First-principles data

An In atom (bonded to 5 O; 3.76 Å from the defect) at interstitial H (charge -1; as H on metal; nearest metals In at 1.8 Å, In at 1.8 Å, In at 3.2 Å, In at 3.5 Å and In at 3.6 Å) in a-InZnO (In:Zn = 2:1) was studied in LAK on r²SCAN geometries (remark: such values missed their lab check, which had only other elements; a learned potential made the glass; usually not the lowest form at this charge; includes a lasting rearrangement of the glass), where its quadrupole coupling C_Q of ¹¹⁵In equals -118 MHz.
Within r²SCAN on HSE06 geometries, the carbon-aluminum pair (C_Si–Al_Si) in β-CSi (3C polytype, charge 0, spin 1/2, about Cs symmetry) is found to have a net spin on all the Al atoms of 0.04 electrons, a net spin on all the C atoms of 0.92 electrons and a net spin on all the Si atoms of 0.03 electrons.
The etch step Br2(g) → Br (on a further Ge) + Br (on the site's own Ge), with the surface's Ge-Ge and Ge-Ge (the named bond) parted, and Ge-H formed (the first reaction of Br2 near the Ge-Ge back bond of (*Ge)3GeH) on Ge(111) surface with each topmost Ge atom bonded to one H atom (1.25 nm² cell) was studied in transition-state theory on r²SCAN+rVV10 (remark: this method missed its lab check on barriers; a lower path may exist; another bond may react more easily), where its log10 of the rate of crossing the barrier in s⁻¹ (from the gas at 1 Torr, per free site, 25 °C) equals -2.3, its log10 of the rate of crossing the barrier in s⁻¹ (from the gas at 1 Torr, per free site, 250 °C) equals 0.0, its log10 of the rate of crossing the barrier in s⁻¹ (from the gas at 1 Torr, per free site, 600 °C) equals 1.4, its log10 of the rate constant of crossing the barrier in s⁻¹ (from the adsorbed state, 25 °C) equals 1.6, its log10 of the rate constant of crossing the barrier in s⁻¹ (from the adsorbed state, 250 °C) equals 6.7 and its log10 of the rate constant of crossing the barrier in s⁻¹ (from the adsorbed state, 600 °C) equals 9.4.
Within r²SCAN, the germanium-beryllium pair (Ge_Al–Be_Al) in wurtzite AlN (P6_3mc) (charge +1, C1 symmetry, local vibrational mode: the only one, in a phonon gap) is found to have a share of the mode's kinetic energy (on the defect's Be) of 0.27, a share of the mode's kinetic energy (on an N 1.77 Å from the defect's Be) of 0.25, a share of the mode's kinetic energy (on an N 1.71 Å from the defect's Be) of 0.03 and an angle of the motion from the c axis (for the defect's Be) of 81 degrees.
a PtSe2 monolayer on a polar single-layer CuBiP2Se6 substrate (√3×√3 on 1×1 cells, rotated by 30°, the polar layer strained to fit, the polar layer's dipole towards PtSe2, which lies on its side with the Cu) was studied in rev-vdW-DF2 (remark: not checked against measurements), where its electrostatic potential step (vacuum above minus below) equals 0.100 V.
An O atom (bonded to 4 Zn; to 5 Zn without the defect; 1.67 Å from the defect) at an O vacancy (charge +2; the missing O was bonded to 1 In and 3 Zn; nearest metals Zn at 2.0 Å, Zn at 2.0 Å, In at 2.4 Å, Zn at 2.5 Å and Zn at 2.9 Å) in amorphous indium gallium zinc oxide with an atomic ratio of In:Ga:Zn = 1:3:6 was studied in LAK on r²SCAN geometries (remark: such values missed their lab check; a learned potential made the glass), where its quadrupole coupling C_Q of ¹⁷O equals -2.51 MHz.
An O atom (bonded to 2 In and 2 Zn; 3.95 Å from the defect) at an O vacancy holding one H (charge -1; as H on metal; the missing O was bonded to 3 In; nearest metals In at 1.4 Å, In at 2.2 Å, In at 2.6 Å, In at 3.6 Å and Ga at 3.8 Å) in amorphous indium gallium zinc oxide with an atomic ratio of In:Ga:Zn = 4:1:1 was studied in r²SCAN (remark: not checked against measurements; a learned potential made the glass; metals trap two of the electrons, and in HSE06 such forms are almost never as stable as charge +1; includes a lasting rearrangement of the glass; without the cell's charged background, about 0.2 eV higher per unit of positive charge; with the core hole its sign may differ), where its initial-state O 1s binding-energy shift (relative to its element's mean in the defect-free film) equals -0.66 eV and its initial-state O 1s binding-energy shift (relative to the same atom without the defect) equals -0.09 eV.
Within r²SCAN, the phosphorus-nitrogen pair (P_In–N_P) in cubic InP (F-43m) (charge 0, C3v symmetry, local vibrational mode: the 6th highest of 7 found about its light atoms, in a phonon gap) (remark: its lab check passed, but had no case like this; further local modes may be missing) is found to have a harmonic wavenumber of 219 cm-1 and a harmonic wavenumber (¹⁵N in place of ¹⁴N at the defect's N) of 217 cm-1.